Calculated properties

r2SCAN run on Sc3VB8 (P6/mmm) (remark: the magnetic order is undecided) finished: maximum local magnetic moment = 0.38 μ_B, Js = 0.00 T, magnitude of the spin polarization at the Fermi level = 0.00 %, energy advantage of parallel spin alignment over the best alternative arrangement = -1 meV per magnetic atom
r2SCAN+U run on BaLa2MnO5 (I4/mcm) finished: maximum local magnetic moment = 3.88 μ_B, Js = 0.00 T, energy advantage of parallel spin alignment over the best alternative arrangement = -12 meV per magnetic atom